Calculated properties

Q: What does hybrid DFT (HSE06) give for In3Al3SbP2As3 (P31m) (remark: doubtful: it includes the strain energy of another functional's geometry)?
A: The energy of mixing from InAlPAs and InAlSbAs in the P3m1 structure is -7.842 meV/atom.

Q: What does DFT (PBE) give for In3Al3Sb2PAs3 (P31m) (remark: doubtful: it includes the strain energy of another functional's geometry)?
A: The energy of mixing from InAlPAs and InAlSbAs in the P3m1 structure is -8.708 meV/atom.